Computed values

| formula | case | theory | remark | result |
|---|---|---|---|---|
| P grain-boundary diffusion in fcc Rh along the Σ5 (310)[001] symmetric tilt boundary | - | GGA-PBEsol | the same calculation in r2SCAN missed its lab check | diffusion barrier of the P_RhV_Rh pair along [001] 1.13 eV; diffusion barrier of the P_RhV_Rh pair along [1-30] 1.13 eV; phosphorus interstitial or interstitialcy migration barrier in the [001] direction 1.53 eV; phosphorus interstitial or interstitialcy migration barrier in the [1-30] direction 1.82 eV |
| interphase-boundary diffusion of P along coincidence-matched Rh(111)/N-terminated WC-prototype TaN(0001) | surface cell ratio 16:13, misorientation 13.9°, ε1 = 1.5% and ε2 = 1.5% in TaN | GGA-PBEsol | the same calculation in r2SCAN missed its lab check; an idealized interface | diffusion barrier of the P_RhV_Rh pair along [-101] 1.53 eV; diffusion barrier of the P_RhV_Rh pair along [1-21] 1.53 eV |